Simulation summary

Within r2SCAN+D3(BJ), tetragonal BTaO4 (space group I4_1/amd, No. 141) is found to have a static permittivity of 14.2. A sheet of SnBrI was studied in SevenNet-l3i5 (machine-learned potential), where its mean in-plane Young's modulus of the sheet equals 13.22 N/m. rhombohedral W3Ti (space group R-3m, No. 166) was studied in PBE, where its calculated band gap equals 0.00 eV. Within PET-MAD-S 1.6 (machine-learned potential), trigonal TaScP2 (space group P-3m1, No. 164) is found to have an energy relative to the P-6m2 order with 30% unlike pairs of 35.54 meV/atom. Zr5SSe9 (space group P3m1) was studied in PBE+D3(BJ) (remark: doubtful: the gap is so narrow that the bands may be crossed or inverted), where its calculated band gap equals 0.08 eV. Within PBEsol, trigonal BiMgCsH6 (space group P3m1, No. 156) (remark: doubtful: the cell is unstable against strain in DFT) is found to have an elastic constant C11 of 6.93 GPa, an elastic constant C12 of 15.00 GPa, an elastic constant C13 of 7.10 GPa, an elastic constant C33 of 14.44 GPa and an elastic constant C44 of 4.39 GPa. Within PBE+U, monoclinic Ni3FeGe2O8 (space group P2_1/c, No. 14) is found to have a lattice constant a of 4.996 Å, a lattice constant b of 10.38 Å, a lattice constant c of 7.824 Å and a β of the conventional cell of 129.4 °. trigonal ordered Cd0.25Zn0.75S (space group P3m1, No. 156) was studied in PBEsol, where its hole mass (harmonic mean over directions) equals 0.469 m_e. rhombohedral BaSrTi2O6 (BST50) (space group R3m, No. 160) (+1% isotropic strain within the (0001) plane) was studied in PBEsol+U, where its mean electron mass equals 0.97 electron masses. Within CHGNet 0.3.0 (machine-learned potential), tetragonal Au2Mn (space group I4/mmm, No. 139) (under 10 GPa) (remark: without LO-TO splitting) is found to have a top optical phonon of 159 cm⁻¹. Within HSE06, tetragonal ZrPCl (space group P-4m2, No. 115) (under 2 GPa) is found to have a calculated smallest direct gap of 1.600 eV. tetragonal ordered Hf0.5Ti0.5N (space group P4/mmm, No. 123) (under 2 GPa) was studied in PBEsol, where its volume equals 10.4 Å³ per atom. Within PBE, orthorhombic NbTa2TiC4 (space group Cmmm, No. 65) (+6.75% [100]/[001] shear strain) is found to have a calculated band gap of 0.00 eV. Hf2SC MAX phase was studied in MACE-MPA-0 (machine-learned potential), where its volume equals 14.9 Å³ per atom. Within PBE, A15 GaNb3 (space group Pm-3n, No. 223) (+3% strain applied along the [001] axis) is found to have a density of 8.255 g/cm³, a mean distance to the nearest neighbour of 2.635 Å, a shortest distance from Ga to its first shell of neighbours of 2.882 Å, a longest distance from Ga to its first shell of neighbours of 2.943 Å and a mean transverse strain of -0.925 %. Within MACE-MPA-0 (machine-learned potential), rhombohedral ZrNb4N5 (space group R-3m, No. 166) is found to have a volume of 11.3 Å³ per atom. tetragonal ordered Ta0.5Nb0.5Ru3 (space group P4/mmm, No. 123) (-0.75% isotropic strain within the (100) plane) was studied in PET-OMat-S (machine-learned potential), where its volume equals 14.7 Å³ per atom. Within r²SCAN, wurtzite Si0.5Ge0.5 is found to have a density of 3.929 g/cm³, a mean distance to the nearest neighbour of 2.396 Å, a lattice constant a of 3.904 Å, a lattice constant c of 6.451 Å and a shortest distance from Si to another atom of 2.396 Å. Within PBEsol, Cs3BrI2 (space group I4/mmm) (-1.5% biaxial strain in the (001) plane) is found to have a lattice constant a of 5.239 Å, a lattice constant c of 22.54 Å, a density of 3.933 g/cm³, a mean distance to the nearest neighbour of 3.670 Å, a shortest distance from Br to its first shell of neighbours of 3.633 Å and a longest distance from Br to its first shell of neighbours of 3.705 Å. Within PBEsol, rhombohedral ordered Ge0.25Si0.75 (space group R3m, No. 160) (+1.5% isotropic strain within the (0001) plane) is found to have an energy relative to the unstrained cell of 5.718 meV/atom and a mean in-plane stress, positive in tension of 2.945 GPa. Within HSE06, rhombohedral GaBi2ScO6 (space group R-3, No. 148) is found to have a calculated band gap of 3.90 eV. In3GaAlP2As3 (space group Cm) was studied in LDA, where its volume equals 24.2 Å³ per atom. Within PBE+U, CrSbO3 (space group R3c) is found to have a volume of 12.8 Å³ per atom. Within vdW-DF-cx, Li2TaSbO6 (space group R3) is found to have a volume of 10.7 Å³ per atom.